DFT results

Q: What does r²SCAN-D4//ωB97X-D3(BJ) give for the gas-phase dissociation Y(EtCp) → Y + EtCp (remark: not checked against measurements; a ground state's spin is unsure; an atom's spin-orbit lowering may be too small)?
A: The bond dissociation energy (BDE) at 0 K is 3.62 eV.

Q: What does ωB97M-V//ωB97X-D3(BJ) give for CoCl2(NH3) → CoCl2 + NH3 (gas phase) (remark: not checked against measurements)?
A: The bond dissociation energy (BDE) at 0 K is 1.07 eV.

Task: estimate the PBE0-D3(BJ)//ωB97X-D3(BJ) result for the gas-phase dissociation WO(OMe)2 → WO(OMe) + OCH3 (remark: not checked against measurements).
Answer: bond dissociation energy (BDE) at 0 K 4.62 eV

Task: estimate the PBE0-D3(BJ)//ωB97X-D3(BJ) result for HfCl2(NH2)2 → HfCl2(NH2) + NH2 (gas phase) (remark: not checked against measurements).
Answer: bond dissociation energy (BDE) at 0 K 4.49 eV

Q: What does CCSD(T)//ωB97X-D3(BJ) give for the gas-phase dissociation SiMe(NH2)2 → Si(NH2)2 + CH3 (remark: not checked against measurements)?
A: The bond dissociation energy (BDE) at 0 K is 1.59 eV.

Task: estimate the ωB97M-V//ωB97X-D3(BJ) result for the gas-phase dissociation InCl2(OCH2CF3) → InCl(OCH2CF3) + Cl (remark: not checked against measurements).
Answer: bond dissociation energy (BDE) at 0 K 3.79 eV

Task: estimate the PBE0-D3(BJ)//ωB97X-D3(BJ) result for vapor-phase Pt(CO) splitting into one platinum atom and CO (remark: not checked against measurements; includes a large, rough spin-orbit shift; a ground state's spin is unsure).
Answer: bond dissociation energy (BDE) at 0 K 2.96 eV

Q: What does ωB97M-V//ωB97X-D3(BJ) give for PtBr(CO) → Pt(CO) + Br (gas phase) (remark: not checked against measurements)?
A: The bond dissociation energy (BDE) at 0 K is 2.74 eV.

Q: What does r²SCAN-D4//ωB97X-D3(BJ) give for the gas-phase dissociation ZrCpBr2 → ZrBr2 + Cp (remark: not checked against measurements)?
A: The bond dissociation energy (BDE) at 0 K is 4.59 eV.

Task: estimate the PBE0-D3(BJ)//ωB97X-D3(BJ) result for the gas-phase dissociation Zr(iPr)(OMe)3 → Zr(iPr)(OMe)2 + OCH3 (remark: not checked against measurements).
Answer: bond dissociation energy (BDE) at 0 K 4.86 eV

Task: estimate the ωB97M-V//ωB97X-D3(BJ) result for the gas-phase dissociation CF3CH2CHF2 → CHF2CHCF3 + H (parent molecule: 1,1,1,3,3-pentafluoropropane) (remark: not checked against measurements).
Answer: bond dissociation energy (BDE) at 0 K 4.44 eV

Q: What does r²SCAN-D4//ωB97X-D3(BJ) give for the gas-phase dissociation SeMe(SH) → Se(SH) + CH3 (remark: not checked against measurements)?
A: The bond dissociation energy (BDE) at 0 K is 2.14 eV.

Task: estimate the B2GP-PLYP-D3(BJ)//ωB97X-D3(BJ) result for GeH2(NH3) → GeH(NH3) + H (gas phase) (remark: not checked against measurements).
Answer: bond dissociation energy (BDE) at 0 K 2.94 eV

Task: estimate the ωB97M-V//ωB97X-D3(BJ) result for GaH3(C2H4) → GaH3 + C2H4 (gas phase) (remark: not checked against measurements).
Answer: bond dissociation energy (BDE) at 0 K 0.34 eV

Q: What does r²SCAN-D4//ωB97X-D3(BJ) give for the gas-phase dissociation TaCl2(NMe2) → TaCl(NMe2) + Cl (remark: not checked against measurements; a ground state's spin is unsure)?
A: The bond dissociation energy (BDE) at 0 K is 4.92 eV.

Task: estimate the B2GP-PLYP-D3(BJ)//ωB97X-D3(BJ) result for the gas-phase dissociation HfCp2Br2 → HfCp2Br + Br (remark: not checked against measurements).
Answer: bond dissociation energy (BDE) at 0 K 4.10 eV